First-principles data

formula	space group	system	method	remark	result
intergranular diffusion of hydrogen along the Σ3(111)[1-10] symmetrical tilt boundary of bcc molybdenum	-	-	RPBE	the same calculation in r2SCAN missed its lab check	energy of the segregated solute minus that at its most stable site in bulk Mo -0.88 eV
a-HfO2 with a surface OH coverage of 6.7 per nm²	-	reaction [C4H10O3P]H* + HfI4 → [C4H10O3P]HfI3* + HI at a full inhibitor layer of butylphosphonic acid (bound by BuPO3H2 + OH* → PC4H10O3* + H2O; 3.3 per nm²), simulation cell cross-section 1.19 nm²	optB88-vdW//r²SCAN+rVV10	not checked against measurements; one patch of a glass that a learned potential made; the top may be a constrained point on the way into the layer	ΔETS (vs. separated reactants) -0.49 eV
amorphous SiO2 with 4.1 OH per nm²	-	reaction O-H* + AlMe2(OiPr) → O-AlMe2* + iPrOH (AlMe2(OiPr) = isopropoxodimethylaluminium), 1.45 nm² cell, gas at 10 Pa	transition-state theory on optB88-vdW//r²SCAN+rVV10	not checked against measurements; an upper limit; one patch of a glass that a learned potential made; the slab has a lower form	Arrhenius activation energy for product desorption into the gas phase at 250 °C 0.83 eV; log10 of the first-order rate constant for desorption of the gaseous product in s⁻¹ at 250 °C 9.0
O vacancy near the interface of a HfO2 and SiO2 bilayer on Si(001), HfO2 outermost	-	in HfO2 (amorphous), distance 3.5 Å to the first SiO2–HfO2 boundary, interface 2, site with 3-fold hafnium coordination	DFT-r2SCAN	one site in one model; one charge is only metastable; the glass itself may hold the carrier; the defect moves or rebonds away from this site; a lower structure may be missing; the same calculation in HSE06 missed its lab check	trap energy ET − EV for the +2/0 transition, referenced to the Si valence band 1.41 eV
gas-phase proton-transfer reaction SiHCl3 + CH3CH(CH3)OH → SiHCl2OCH(CH3)2 + HCl	-	-	ωB97X-D3(BJ)	-	S(TS) − S(separated reactants) at 298 K and 1 bar on the singlet spin surface -180.8 J/(mol K); ZPE contribution to ΔH‡ relative to the separated reactants on the singlet surface -0.9 kJ mol⁻¹
an O vacancy with added H near the interface of amorphous SiO2 on amorphous InGaZnO4	-	1.6 Å into the amorphous SiO2 from interface 1	HISS	one site in one model; shallow levels aren't counted; the passivant doesn't stay bonded at the defect	thermodynamically stable charge state with EF at the valence band maximum of amorphous InGaZnO4 3 e; stable charge state at the CBM of amorphous InGaZnO4 1 e
Zn(C2H5)2Cl(a) + RuCl3(a) → Ru(C2H5)Cl3(a) + Zn(C2H5)Cl(a) on a Ru(0001) surface	-	-	harmonic transition-state theory on r²SCAN+rVV10//rev-vdW-DF2	the same calculation in rev-vdW-DF2 missed its lab check on barriers; only an estimate, as no saddle converged; a reactant or product has no intact minimum	base-10 logarithm of the per-site forward rate constant in s⁻¹ at 200 °C and unit coverages 10.9; base-10 logarithm of the per-site forward rate constant in s⁻¹ at 300 °C and unit coverages 11.1; base-10 logarithm of the per-site forward rate constant in s⁻¹ at 400 °C and unit coverages 11.3
clean Co(0001) surface	-	Mo(C6H6)2 adsorbed, simulation cell cross-section 0.84 nm²	r²SCAN+rVV10	crowded by its periodic images; the adsorbed molecule has a nearly broken bond	d(Mo_ads–Co_surf), shortest 2.51 Å; d(C_ads–Co_surf), shortest 2.03 Å; max. Δd/d0 of the molecule's Mo-C bonds on adsorption 135 %; adsorbate net charge from Bader analysis -0.40 e
a-InGaO (In:Ga = 1:2)	-	Ga atom (neighbours O at 1.84, 1.94, 1.95 and 1.97 Å; nearest metal Ga at 2.68 Å; 1.86 Å from the defect) at an O vacancy (charge +1; the missing O was bonded to 3 Ga; nearest metals Ga at 1.6 Å, Ga at 1.9 Å, Ga at 2.2 Å, In at 3.2 Å and Ga at 3.7 Å)	DFT-r2SCAN	a learned potential made the glass; this form is never the stable one in HSE06	integrated s spin density within the atom's PAW sphere 0.037 electrons; np↑ − np↓ within the atomic PAW sphere 0.048 electrons; nd↑ − nd↓ in the atom's PAW sphere 0.016 electrons
CoSi	P213	freestanding 2.41-nm-thick (100)-oriented thin film, at 300 K, transport along the less conducting in-plane <100> axis, 44 atomic layers thick, two Co/Si surfaces each cut 0.87 Å above the adjacent Co/Si layer	PBEsol on rescaled r²SCAN geometries	not checked against measurements; functionals differ widely on its moments	width-normalized ballistic conductance 5.50 G₀/nm; ballistic conductance per unit cross-sectional area 0.177 ×10¹⁵ S/m²; ballistic conductance per unit area relative to bulk 2.34; conductivity relative to bulk at the same constant relaxation time 1.93
NbSi2	P6422	(10-12) surface, outer planes as cut: NbSi/Si/Si/Si at depths of 0.0/0.4/0.8/0.9 Å	optB88-vdW//rev-vdW-DF2	not checked against measurements; the surface reconstructs far from this termination	E_surf (at mid-range chemical potentials) 2.3 J/m2
OH-covered Cu2O(100) (5.6 bridging OH per nm²), a model for native Cu oxide	-	MoCl5 adsorbed on a full inhibitor layer of butylphosphonic acid (bound by BuPO3H2 + OH* → PC4H10O3* + H2O; 5.6 per nm²), simulation cell cross-section 1.43 nm²	r²SCAN+rVV10	not checked against measurements; the adsorbed precursor is ionized, so this holds only at about one per cell	molecular adsorption energy, E(surface + molecule) − E(surface) − E(molecule) -0.85 eV